Computed values

| crystal | space group | system | theory | mean distance to the nearest neighbour [Å] | distance between the film's outermost nuclei [Å] | shortest distance between two atoms [Å] |
|---|---|---|---|---|---|---|
| (010)-oriented Ga-I surface | - | d_slab = 11.6 Å | GGA-PBE | 2.648 | 9.654 | 2.598 |
| (0001)-oriented hexagonal TaSi surface | #194 | d_slab = 4.9 Å | DFT-LDA | 2.499 | 3.139 | 2.499 |